Relaxed structures from a DFT study of Ti(NMe2)4 adsorbed on Si0.5Ge0.5(100), with OH on each dimer's Si and H on its Ge, on alternate sides of the row

They can include metastable forms and reference structures, such as a clean host or a free molecule. Learned potentials proposed many of the starting structures, and made any amorphous part.

A slab (C8Ge28H48N4O4Si28Ti), relaxed in r2SCAN+rVV10 with the first 32 atoms held:
121
Lattice="11.0667 0 0 0 11.0667 0 0 0 35" pbc="T T F"
H 3.598 0.842 5.015
H 9.121 0.841 5.006
H 4.704 1.916 5.021
H 10.257 1.954 5.036
H 0.807 3.582 5.037
H 6.372 3.599 5.017
H 1.93 4.685 5.029
H 7.483 4.721 5.046
H 9.133 6.326 5.044
H 3.584 6.371 5
H 4.724 7.489 5.036
H 10.237 7.505 5.044
H 0.831 9.102 5.049
H 6.342 9.119 5.042
H 1.928 10.234 5.017
H 7.467 10.225 5.018
Ge 2.767 0 5.959
Ge 8.3 0 5.959
Si 0 2.767 5.959
Ge 5.533 2.767 5.959
Ge 2.767 5.533 5.959
Si 8.3 5.533 5.959
Si 0 8.3 5.959
Si 5.533 8.3 5.959
Si 1.383 1.383 7.343
Ge 6.917 1.383 7.343
Si 4.15 4.15 7.343
Ge 9.683 4.15 7.343
Si 1.383 6.917 7.343
Si 6.917 6.917 7.343
Ge 4.15 9.683 7.343
Ge 9.683 9.683 7.343
Si 2.727 2.805 8.673
Si 0.048 5.515 8.705
Ge 5.541 5.524 8.724
Ge 2.753 8.276 8.736
Si 8.257 8.307 8.686
Si 5.549 11.053 8.719
Ge 11.061 0.047 8.761
Ge 8.331 2.739 8.786
Ge 4.12 1.394 9.997
Ge 9.66 6.907 9.987
Si 1.396 9.7 10.047
Si 1.363 4.118 10.127
Si 6.936 4.151 10.075
Si 9.706 1.399 10.23
Ge 4.164 6.917 10.207
Ge 6.92 9.679 10.169
Si 2.765 11.053 11.349
Ge 5.543 2.767 11.405
Si 8.287 5.54 11.361
Ge 11.043 8.342 11.363
Si 0.029 2.757 11.575
Ge 2.733 5.48 11.589
Si 5.543 8.309 11.61
Ge 8.341 0.007 11.661
Si 1.432 1.265 12.813
Si 6.981 6.85 12.822
Si 4.106 9.774 12.808
Ge 9.649 4.242 12.863
Ge 1.296 6.976 12.881
Si 9.79 9.63 12.94
Ge 6.817 1.415 13.003
Ge 4.218 4.098 12.964
Ge 3.224 2.18 14.099
Si 6.07 5.101 14.132
Si 10.537 6.091 14.116
Ge 8.783 7.795 14.097
Ge 2.307 8.838 14.06
Si 0.547 10.558 14.131
Si 4.944 0.44 14.169
Ge 7.781 3.339 14.168
H 2.754 2.468 15.538
H 8.369 8.129 15.542
H 2.749 8.409 15.467
H 8.212 3.048 15.622
O 5.763 5.548 15.708
O 11.01 5.774 15.677
O 0.172 10.921 15.695
O 5.176 11.016 15.722
H 5.44 6.445 15.829
H 0.348 3.182 15.961
H 10.353 5.343 16.233
H 4.801 0.532 16.439
H 0.895 11.013 16.355
H 4.551 3.313 16.64
H 2.331 4.675 16.63
H 6.086 2.443 16.74
C 0.29 2.895 17.02
H 10.963 1.88 17.062
C 5.199 2.751 17.311
H 3.46 9.831 17.372
H 10.635 3.563 17.515
H 1.947 8.921 17.468
N 1.584 2.983 17.656
C 2.14 4.32 17.652
N 4.512 1.59 17.861
C 2.556 9.685 17.967
H 5.545 3.435 18.1
H 1.452 5.035 18.123
N 1.817 10.928 18.098
H 6.278 0.483 18.199
H 3.085 4.349 18.205
H 10.944 10.098 18.242
Ti 2.622 1.598 18.399
C 5.404 0.852 18.75
C 0.568 10.721 18.824
H 0.068 0.607 19.018
H 2.839 9.276 18.951
H 4.9 11.045 19.172
H 5.76 1.477 19.58
H 0.743 10.229 19.791
N 2.566 1.869 20.296
H 1.85 3.838 20.329
H 3.185 10.954 20.647
C 2.12 3.038 21.017
C 2.921 0.794 21.197
H 1.24 2.813 21.639
H 2.902 3.417 21.693
H 3.778 1.059 21.834
H 2.084 0.54 21.864

A slab (C8Ge28H48N4O4Si28Ti), relaxed in r2SCAN+rVV10 with the first 32 atoms held:
121
Lattice="11.0667 0 0 0 11.0667 0 0 0 35" pbc="T T F"
H 3.598 0.842 5.015
H 9.121 0.841 5.006
H 4.704 1.916 5.021
H 10.257 1.954 5.036
H 0.807 3.582 5.037
H 6.372 3.599 5.017
H 1.93 4.685 5.029
H 7.483 4.721 5.046
H 9.133 6.326 5.044
H 3.584 6.371 5
H 4.724 7.489 5.036
H 10.237 7.505 5.044
H 0.831 9.102 5.049
H 6.342 9.119 5.042
H 1.928 10.234 5.017
H 7.467 10.225 5.018
Ge 2.767 0 5.959
Ge 8.3 0 5.959
Si 0 2.767 5.959
Ge 5.533 2.767 5.959
Ge 2.767 5.533 5.959
Si 8.3 5.533 5.959
Si 0 8.3 5.959
Si 5.533 8.3 5.959
Si 1.383 1.383 7.343
Ge 6.917 1.383 7.343
Si 4.15 4.15 7.343
Ge 9.683 4.15 7.343
Si 1.383 6.917 7.343
Si 6.917 6.917 7.343
Ge 4.15 9.683 7.343
Ge 9.683 9.683 7.343
Si 2.713 2.82 8.667
Si 0.054 5.513 8.702
Ge 5.54 5.526 8.73
Ge 2.746 8.278 8.744
Si 8.266 8.297 8.677
Si 5.542 11.056 8.711
Ge 0.002 0.043 8.771
Ge 8.333 2.74 8.789
Ge 4.102 1.404 9.972
Ge 9.666 6.894 9.982
Si 1.358 4.123 10.143
Si 6.952 4.166 10.08
Si 1.389 9.687 10.08
Ge 6.911 9.661 10.133
Si 9.734 1.421 10.232
Ge 4.137 6.901 10.217
Si 2.762 0.011 11.35
Ge 5.514 2.792 11.366
Si 8.329 5.527 11.381
Ge 11.048 8.286 11.396
Si 0.007 2.82 11.616
Ge 2.711 5.473 11.645
Si 5.535 8.298 11.581
Ge 8.347 11.054 11.58
Si 1.443 1.317 12.822
Si 6.96 6.829 12.778
Si 4.124 9.786 12.773
Ge 6.841 1.416 12.862
Si 9.742 9.605 12.892
Ge 4.226 4.086 13.005
Ge 9.75 4.401 12.975
Ge 1.278 6.956 12.999
Ge 7.831 3.279 14.043
Ge 2.319 8.908 14.032
Si 0.511 10.57 14.015
Si 5.054 0.414 14.077
Ge 3.297 2.123 14.142
Si 6.154 5.044 14.101
Ge 8.668 7.826 14.104
Si 10.577 6.357 14.555
H 0.92 3.82 15.146
H 3.553 6.434 15.295
H 8.068 2.857 15.514
H 10.359 3.217 15.461
H 8.136 8.316 15.471
H 2.685 8.695 15.514
H 2.902 2.409 15.611
H 2.181 5.377 15.564
O 0.066 10.798 15.623
O 5.449 10.92 15.595
O 6.089 5.467 15.718
H 0.004 8.504 15.736
O 0.028 7.543 15.846
C 0.09 3.854 15.851
H 5.78 6.359 15.903
N 10.707 5.24 16.048
H 6.112 0.37 16.061
H 8.568 5.028 16.135
C 3.047 5.826 16.062
H 0.775 0.041 16.197
H 3.723 5.01 16.348
H 0.425 3.449 16.809
C 9.416 5.257 16.783
H 9.235 6.248 17.213
N 2.643 6.628 17.19
H 4.291 7.932 17.188
H 9.659 8.687 17.445
Ti 0.792 6.49 17.479
H 9.447 4.521 17.586
C 3.743 7.26 17.868
H 2.643 4.232 18.29
H 4.455 6.516 18.254
C 10.132 8.825 18.416
H 10.47 9.869 18.477
N 0.161 7.901 18.613
H 3.384 7.861 18.704
N 0.812 5.101 18.845
H 1.448 3.079 18.912
C 1.843 4.104 19.019
H 9.363 8.691 19.192
H 10.326 3.926 19.692
H 10.06 5.681 19.722
C 10.821 4.904 19.81
C 0.749 8.074 19.926
H 2.287 4.161 20.026
H 1.196 9.073 20.031
H 1.525 7.329 20.104
H 11.059 7.973 20.719
H 0.149 4.931 20.838

A slab (C8Ge28H48N4O4Si28Ti), relaxed in r2SCAN+rVV10 with the first 32 atoms held:
121
Lattice="11.0667 0 0 0 11.0667 0 0 0 35" pbc="T T F"
H 3.598 0.842 5.015
H 9.121 0.841 5.006
H 4.704 1.916 5.021
H 10.257 1.954 5.036
H 0.807 3.582 5.037
H 6.372 3.599 5.017
H 1.93 4.685 5.029
H 7.483 4.721 5.046
H 9.133 6.326 5.044
H 3.584 6.371 5
H 4.724 7.489 5.036
H 10.237 7.505 5.044
H 0.831 9.102 5.049
H 6.342 9.119 5.042
H 1.928 10.234 5.017
H 7.467 10.225 5.018
Ge 2.767 0 5.959
Ge 8.3 0 5.959
Si 0 2.767 5.959
Ge 5.533 2.767 5.959
Ge 2.767 5.533 5.959
Si 8.3 5.533 5.959
Si 0 8.3 5.959
Si 5.533 8.3 5.959
Si 1.383 1.383 7.343
Ge 6.917 1.383 7.343
Si 4.15 4.15 7.343
Ge 9.683 4.15 7.343
Si 1.383 6.917 7.343
Si 6.917 6.917 7.343
Ge 4.15 9.683 7.343
Ge 9.683 9.683 7.343
Si 2.722 2.81 8.671
Si 0.048 5.519 8.707
Ge 5.53 5.538 8.72
Ge 2.753 8.276 8.742
Si 8.26 8.301 8.688
Si 5.547 11.049 8.717
Ge 0.008 0.035 8.763
Ge 8.332 2.738 8.781
Ge 4.111 1.389 9.985
Si 6.934 4.165 10.049
Ge 9.665 6.907 9.999
Si 1.377 4.139 10.133
Si 1.402 9.688 10.074
Si 9.719 1.394 10.212
Ge 4.156 6.921 10.225
Ge 6.901 9.655 10.163
Ge 5.518 2.802 11.355
Si 8.276 5.536 11.356
Ge 11.062 8.312 11.401
Si 2.781 11.049 11.367
Si 0.04 2.767 11.548
Ge 2.726 5.506 11.635
Si 5.535 8.297 11.646
Ge 8.343 11.049 11.606
Si 1.445 1.295 12.795
Ge 9.66 4.234 12.826
Si 6.968 6.815 12.847
Ge 6.825 1.428 12.867
Si 9.763 9.618 12.922
Si 4.092 9.765 12.865
Ge 4.234 4.107 12.974
Ge 1.28 6.967 12.994
Si 5 0.49 14.087
Ge 3.244 2.19 14.109
Ge 7.812 3.279 14.09
Ge 8.775 7.775 14.086
Ge 2.255 8.897 14.141
Si 0.484 10.623 14.078
Si 6.101 5.04 14.176
Si 10.486 6.026 14.188
H 8.24 2.842 15.502
H 8.326 8.092 15.524
O 0.023 0.046 15.605
H 2.824 2.486 15.565
H 2.671 8.589 15.592
O 5.411 0.102 15.654
O 5.72 5.39 15.739
O 10.707 5.538 15.74
H 0.555 0.753 15.983
H 5.939 8.658 15.958
H 6.039 0.709 16.058
H 6.436 5.508 16.403
H 10.333 6.113 16.465
H 7.95 10.208 16.613
H 10.175 8.856 16.696
H 0.623 7.956 16.82
C 5.874 8.446 17.033
H 5.461 7.445 17.149
H 8.963 4.309 17.384
C 10.797 8.275 17.376
H 7.442 3.423 17.52
H 5.176 9.176 17.46
C 7.737 9.877 17.64
N 7.174 8.544 17.665
N 10.076 7.122 17.9
C 8.073 4.18 18.004
N 7.354 5.433 18.146
H 7.046 10.6 18.097
H 0.743 5.961 18.228
H 0.072 8.943 18.18
H 8.678 9.916 18.198
H 5.402 4.633 18.316
Ti 8.186 7.162 18.436
C 10.942 6.344 18.781
C 6.112 5.243 18.889
H 8.372 3.767 18.981
H 5.632 6.203 19.094
H 10.411 5.477 19.183
H 0.243 6.945 19.624
H 6.294 4.745 19.852
N 8.115 7.467 20.327
H 7.369 9.425 20.331
H 8.763 5.5 20.709
C 7.644 8.637 21.031
C 8.477 6.409 21.245
H 6.76 8.405 21.644
H 8.412 9.035 21.711
H 7.636 6.149 21.904
H 9.321 6.695 21.891

A slab (C8Ge28H48N4O4Si28Ti), relaxed in r2SCAN+rVV10 with the first 32 atoms held:
121
Lattice="11.0667 0 0 0 11.0667 0 0 0 35" pbc="T T F"
H 3.598 0.842 5.015
H 9.121 0.841 5.006
H 4.704 1.916 5.021
H 10.257 1.954 5.036
H 0.807 3.582 5.037
H 6.372 3.599 5.017
H 1.93 4.685 5.029
H 7.483 4.721 5.046
H 9.133 6.326 5.044
H 3.584 6.371 5
H 4.724 7.489 5.036
H 10.237 7.505 5.044
H 0.831 9.102 5.049
H 6.342 9.119 5.042
H 1.928 10.234 5.017
H 7.467 10.225 5.018
Ge 2.767 0 5.959
Ge 8.3 0 5.959
Si 0 2.767 5.959
Ge 5.533 2.767 5.959
Ge 2.767 5.533 5.959
Si 8.3 5.533 5.959
Si 0 8.3 5.959
Si 5.533 8.3 5.959
Si 1.383 1.383 7.343
Ge 6.917 1.383 7.343
Si 4.15 4.15 7.343
Ge 9.683 4.15 7.343
Si 1.383 6.917 7.343
Si 6.917 6.917 7.343
Ge 4.15 9.683 7.343
Ge 9.683 9.683 7.343
Si 2.726 2.809 8.674
Si 0.047 5.518 8.704
Ge 5.541 5.523 8.722
Ge 2.757 8.272 8.742
Si 8.257 8.307 8.688
Si 5.548 11.051 8.716
Ge 11.063 0.043 8.757
Ge 8.333 2.738 8.789
Ge 4.121 1.392 9.99
Ge 9.66 6.907 9.991
Si 1.393 9.696 10.049
Si 1.369 4.132 10.129
Si 6.934 4.153 10.074
Si 9.716 1.393 10.227
Ge 4.171 6.909 10.214
Ge 6.908 9.673 10.168
Si 2.763 11.054 11.341
Ge 5.541 2.765 11.397
Si 8.28 5.544 11.364
Ge 11.053 8.329 11.372
Ge 8.337 -0.001 11.643
Si 0.04 2.764 11.564
Ge 2.738 5.486 11.612
Si 5.541 8.302 11.625
Si 1.456 1.29 12.805
Ge 9.644 4.23 12.841
Si 6.982 6.844 12.848
Si 4.082 9.767 12.8
Ge 1.302 6.983 12.921
Si 9.771 9.614 12.921
Ge 6.834 1.421 12.977
Ge 4.216 4.074 12.97
Si 4.999 0.391 14.138
Ge 3.265 2.149 14.144
Si 6.048 5.088 14.136
Si 10.549 6.024 14.125
Ge 8.816 7.765 14.112
Ge 2.267 8.893 14.102
Si 0.495 10.611 14.075
Ge 7.787 3.341 14.155
O 0.051 0.004 15.614
H 2.79 2.492 15.573
H 8.236 3.047 15.596
H 8.419 8.116 15.557
H 2.671 8.554 15.551
O 5.308 10.784 15.59
O 5.59 5.517 15.675
O 10.908 5.495 15.659
H 0.574 0.713 15.998
H 6.049 6.266 16.068
H 0.427 6.059 16.171
H 5.622 0.21 16.413
H 5.842 2.559 16.433
H 5.959 8.332 16.426
H 7.914 0.91 16.711
H 3.235 10.847 17.235
H 3.774 7.774 17.412
H 7.153 9.182 17.392
C 5.597 2.294 17.474
C 6.329 8.468 17.455
H 4.512 2.328 17.579
C 7.557 0.914 17.75
N 6.102 0.977 17.827
H 2.231 1.12 17.815
H 6.747 7.515 17.82
C 2.637 0.132 18.086
H 6.034 3.079 18.106
H 7.933 0.005 18.23
H 1.79 10.507 18.201
H 8.019 1.771 18.257
N 5.278 8.944 18.324
C 4.185 7.999 18.407
H 4.519 7.046 18.843
H 3.381 8.393 19.032
Ti 5.231 10.727 19.002
N 3.442 0.207 19.29
H 2.282 1.651 20.296
C 2.704 0.647 20.447
H 5.97 1.756 20.633
N 6.126 10.727 20.678
H 1.863 11.039 20.668
H 6.463 8.691 20.981
H 3.356 0.675 21.32
C 6.399 0.961 21.252
H 7.479 1.151 21.337
C 6.681 9.647 21.457
H 7.772 9.743 21.559
H 5.967 1.056 22.259
H 6.262 9.631 22.474

The free adsorbate (C8H24N4Ti), relaxed in r2SCAN+rVV10:
37
C8H24N4Ti
Ti -0.012 0.02 -0.003
C -2.152 1.263 -1.803
N -0.985 1.353 -0.962
C -0.432 2.688 -0.909
H -2.959 1.921 -1.447
H -1.928 1.56 -2.839
H -2.53 0.24 -1.82
H 0.473 2.708 -0.292
H -1.143 3.41 -0.481
H -0.155 3.053 -1.91
C -0.1 -2.768 -1.236
N -0.696 -1.7 -0.473
C -1.991 -2.057 0.066
H -0.729 -3.051 -2.094
H 0.876 -2.463 -1.613
H 0.036 -3.675 -0.626
H -2.405 -1.234 0.655
H -1.93 -2.939 0.722
H -2.711 -2.293 -0.732
C 2.235 0.438 -1.855
N 1.832 0.062 -0.518
C 2.964 -0.194 0.34
H 1.362 0.642 -2.478
H 2.815 -0.362 -2.339
H 2.869 1.338 -1.85
H 2.633 -0.467 1.343
H 3.587 -1.014 -0.049
H 3.614 0.69 0.43
C 0.112 -0.822 2.786
N -0.181 0.276 1.892
C -0.641 1.446 2.599
H 0.422 -1.707 2.223
H 0.921 -0.57 3.488
H -0.766 -1.099 3.389
H -0.871 2.254 1.903
H -1.552 1.236 3.181
H 0.116 1.814 3.308
